Within PET-OMAD-S (machine-learned potential), Pb3Zn3S5Te in P3m1 (remark: without LO-TO splitting) is found to have a highest zone-center phonon frequency of 313 cm⁻¹.

A 2D form of GaInS2 (+2% biaxial strain in its plane) was studied in LDA (remark: without LO-TO splitting), where its highest zone-center phonon frequency equals 321 cm⁻¹.